Computed values

InPd intermetallic in P6_3/mmc, hexagonal was studied in r2SCAN (remark: without LO-TO splitting), where its highest zone-center phonon frequency equals 188 cm-1.
TiNi2Al3 intermetallic in P-3m1, trigonal was studied in PBEsol+DMFT, where its largest lasting moment of a d shell in the paramagnet equals 0.151 μB, its largest instantaneous moment of a d shell equals 1.650 μB and its mass enhancement of the quasiparticles equals 1.189.
magnesium palladium oxide (MgPd2O3) in Immm, orthorhombic was studied in optPBE-vdW (remark: doubtful: it includes the strain energy of another functional's geometry), where its formation energy equals -1.1 eV/atom.
Within r2SCAN+rVV10, ZrHfS3Se in P3m1 (remark: without LO-TO splitting) is found to have a highest zone-center phonon frequency of 342 cm-1.
Ag2GeS3 in Cc, monoclinic ((010)-plane biaxial strain: -1%) was studied in r2SCAN, where its energy relative to the unstrained cell equals 1.052 meV/atom and its mean in-plane stress, positive in tension equals -0.763 GPa.
scandium aluminum nitride (ScAl2N3) in I-4m2, tetragonal (at 10 gigapascals) was studied in WC, where its volume equals 11 Å³/atom.
ScSbSe in P4/nmm, tetragonal (uniaxial strain ∥ [001]: +4.5%, transverse dimensions constant) was studied in r2SCAN, where its density of states within about 0.2 eV of the Fermi level equals 0.429 states/eV per atom, its energy relative to the unstrained cell equals 14.39 meV/atom and its uniaxial stress, positive in tension equals 3.957 GPa.
Within PET-OMat-S (machine-learned potential), ZrTa2Mo intermetallic in P4/mmm, tetragonal is found to have an elastic constant C44 of 27.60 GPa, a Poisson's ratio (Hill average) of 0.382, a longitudinal speed of sound in a polycrystal of 4.081 km/s, a transverse speed of sound in a polycrystal of 1.782 km/s and an elastic Debye temperature of 225.5 K.
Within r2SCAN, wurtzite MgSe in P63mc (+0.75% uniaxial strain along [11-20]) is found to have a volume of 26 Å³/atom.
Within HISS, Zr2Ti2GeSi in P4mm is found to have a lowest optical phonon at the zone centre (negative if imaginary) of 139.8 cm⁻¹.
Within r2SCAN, NiSbTe in Pmn2_1, orthorhombic is found to have a lattice constant a of 3.939 Å, a lattice constant b of 5.306 Å, a lattice constant c of 6.323 Å, a density of 7.741 g/cm³ and a mean distance to the nearest neighbour of 2.580 Å.
Within HSE06, NiMgS2 in P-4m2 (remark: doubtful) is found to have a theoretical band gap of 0.5 eV.
Gd2Si2O7 (gadolinium pyrosilicate) in C2/m, monoclinic (under biaxial strain of +1.5% in the (100) plane, other dimensions fixed) was studied in r2SCAN, where its largest spin moment on one atom equals 6.929 μB, its energy relative to the unstrained cell equals 5.356 meV/atom and its mean in-plane stress, positive in tension equals 4.161 GPa.
Ti3Ru intermetallic in Immm, orthorhombic ((001)-plane biaxial strain: -2%) was studied in r2SCAN+SOC, where its density of states within about 0.2 eV of the Fermi level equals 1.012 states/eV per atom and its mean Fermi velocity equals 2.745 10⁵ m/s.
BeLiAgGeS4 in I-4, tetragonal was studied in PET-MAD-S 1.6 (machine-learned potential), where its volume equals 19 Å³/atom.
calcium copper antimonide (CaCuSb) in P6_3/mmc, hexagonal was studied in PET-OMat-S (machine-learned potential), where its lowest optical phonon at the zone centre (negative if imaginary) equals 28.92 cm⁻¹.